Computed values

compound  space group  system  functional  largest eigenvalue of κ_lat (r2SCAN, phonon BTE, T = 300 K) [W m-1 K-1]  average lattice thermal conductivity κL at 300 K without isotope scattering (Boltzmann transport equation, r2SCAN) [W m-1 K-1]  proportion of heat-carrying phonon scattering due to four-phonon interactions in an r2SCAN BTE calculation at 300 K [%]  κ-weighted median phonon MFP (r2SCAN, BTE, 300 K) [nm]
K2Li3InO4  P-1  temperature: 300  r²SCAN  1.98  1.63  19  13.8